Formula, Space group, System, Method, Remark, Result
monoclinic gallium(III) oxide, -, "(Ca_Ga + Al_Ga) complex, charge 0, spin 1/2, on the Ga site with 6 O at a mean 2.00 Å and the Ga site with 6 O at a mean 2.00 Å, about C1 symmetry, nucleus: O with 3 Ga at 1.84 to 1.96 Å, 2.89 Å from the atom with the most spin", DD-PBE0 on HSE06 geometries, -, isotropic hyperfine parameter a for ¹⁷O -7.47 MHz; uniaxial hyperfine constant b of the oxygen-17 nucleus (A∥ = a + 2b) -6.44 MHz; quadrupolar coupling constant χ of oxygen-17 4.58 MHz; spin density integrated over the atom's Voronoi cell 0.034 electrons
baddeleyite-type hafnia, -, "(Y_Hf + Lu_Hf) complex, charge -1, spin 1/2, about C1 symmetry, nucleus: O with 2 Hf at 1.99 to 2.11 Å and 1 Y at 2.17 Å, 2.92 Å from the atom with the most spin", DD-PBE0 on HSE06 geometries, this charge is never the stable one, isotropic hyperfine parameter a for ¹⁷O -5.36 MHz; uniaxial hyperfine constant b of the oxygen-17 nucleus (A∥ = a + 2b) -4.83 MHz; quadrupolar coupling constant χ of oxygen-17 -1.11 MHz; spin density integrated over the atom's Voronoi cell 0.026 electrons
α-aluminum oxide, #167, "Co_Al, charge +1, spin 1/2, about C3 symmetry, nucleus: O with 1 Co at 1.86 Å and 3 Al at 1.88 to 2.04 Å, 1.86 Å from the atom with the most spin, mean of 3 alike", DD-PBE0 on HSE06 geometries, -, isotropic hyperfine parameter a for ¹⁷O -2.87 MHz; uniaxial hyperfine constant b of the oxygen-17 nucleus (A∥ = a + 2b) -9.24 MHz; quadrupolar coupling constant χ of oxygen-17 -6.26 MHz; spin density integrated over the atom's Voronoi cell -0.019 electrons
HZO, #7, "Cr_Hf, polar orthorhombic phase, Hf and Zr in alternate (001) planes, charge -1, spin 3/2, about C1 symmetry, nucleus: O with 1 Cr at 1.94 Å and 2 Zr at 2.02 to 2.17 Å, 1.94 Å from the atom with the most spin", HSE06, -, isotropic hyperfine parameter a for ¹⁷O 2.25 MHz; uniaxial hyperfine constant b of the oxygen-17 nucleus (A∥ = a + 2b) 1.98 MHz; quadrupolar coupling constant χ of oxygen-17 -2.66 MHz; asymmetry parameter η 0.73; spin density integrated over the atom's Voronoi cell 0.016 electrons; PAW-sphere s spin population of the atom -0.001 electrons
α-quartz silica, -, "(S_O + S_O) complex, charge +1, spin 1/2, about C2 symmetry, nucleus: O with 2 Si at 1.61 to 1.62 Å, 3.38 Å from the atom with the most spin, mean of 2 alike", PBEsol on HSE06 geometries, -, isotropic hyperfine parameter a for ¹⁷O -2.96 MHz; uniaxial hyperfine constant b of the oxygen-17 nucleus (A∥ = a + 2b) -0.93 MHz; quadrupolar coupling constant χ of oxygen-17 -5.09 MHz; spin density integrated over the atom's Voronoi cell 0.008 electrons
monoclinic ZrO2, P21/c, "W on Zr's site, charge +1, spin 1/2, about C1 symmetry, nucleus: O with 1 W at 2.09 Å and 3 Zr at 2.20 to 2.32 Å, 2.09 Å from the atom with the most spin", r²SCAN on HSE06 geometries, in a test radical the isotropic part was over 25% off the all-electron value, isotropic hyperfine parameter a for ¹⁷O -4.48 MHz; uniaxial hyperfine constant b of the oxygen-17 nucleus (A∥ = a + 2b) -5.69 MHz
wurtzite zinc oxide, -, "(Na_Zn + Cu_Zn) complex, charge -1, spin 1/2, about Cs symmetry, nucleus: O with 3 Zn at 1.95 to 1.97 Å and 1 Cu at 2.00 Å, 2.0 Å from the atom with the most spin, mean of 2 alike", DD-PBE0 on HSE06 geometries, -, isotropic hyperfine parameter a for ¹⁷O -18.4 MHz; uniaxial hyperfine constant b of the oxygen-17 nucleus (A∥ = a + 2b) -7.97 MHz; quadrupolar coupling constant χ of oxygen-17 -0.51 MHz; spin density integrated over the atom's Voronoi cell 0.041 electrons
MgO, Fm-3m, "Fe on Mg's site, charge 0, spin 2, about C2h symmetry, nucleus: O with 5 Mg at 2.10 to 2.12 Å and 1 Fe at 2.12 Å, 2.12 Å from the atom with the most spin, mean of 2 alike", PBEsol on HSE06 geometries, -, isotropic hyperfine parameter a for ¹⁷O -10.4 MHz; uniaxial hyperfine constant b of the oxygen-17 nucleus (A∥ = a + 2b) -1.87 MHz; quadrupolar coupling constant χ of oxygen-17 -0.98 MHz; spin density integrated over the atom's Voronoi cell 0.082 electrons
rutile germania, #136, "(Hᵢ + As_Ge) complex, charge +1, spin 1/2, about C1 symmetry, nucleus: O with 2 Ge at 1.86 to 1.93 Å and 1 As at 1.91 Å, 1.91 Å from the atom with the most spin", HSE06, this charge is never the stable one, isotropic hyperfine parameter a for ¹⁷O -98.0 MHz; uniaxial hyperfine constant b of the oxygen-17 nucleus (A∥ = a + 2b) -18.2 MHz; quadrupolar coupling constant χ of oxygen-17 8.40 MHz; asymmetry parameter η 0.12; spin density integrated over the atom's Voronoi cell 0.109 electrons; PAW-sphere s spin population of the atom 0.011 electrons
hexagonal La2O3, P-3m1, "Y on La's site next to interstitial O, charge -1, spin 1/2, about Cs symmetry, nucleus: O with 1 O at 2.09 Å, 1 Y at 2.17 Å and 2 La at 2.39 Å, part of the defect and with the most spin", DD-PBE0 on HSE06 geometries, this charge is never the stable one, isotropic hyperfine parameter a for ¹⁷O -88.7 MHz; uniaxial hyperfine constant b of the oxygen-17 nucleus (A∥ = a + 2b) -84.8 MHz; quadrupolar coupling constant χ of oxygen-17 -8.80 MHz; spin density integrated over the atom's Voronoi cell 0.536 electrons
anatase TiO2, I41/amd, "Co on Ti's site, charge 0, spin 1/2, about C2v symmetry, nucleus: O with 2 Ti at 1.90 to 1.98 Å and 1 Co at 1.91 Å, 1.91 Å from the atom with the most spin, mean of 2 alike", DD-PBE0 on HSE06 geometries, "a lower, rearranged state exists", isotropic hyperfine parameter a for ¹⁷O 1.99 MHz; uniaxial hyperfine constant b of the oxygen-17 nucleus (A∥ = a + 2b) 3.18 MHz; quadrupolar coupling constant χ of oxygen-17 -4.91 MHz; spin density integrated over the atom's Voronoi cell -0.028 electrons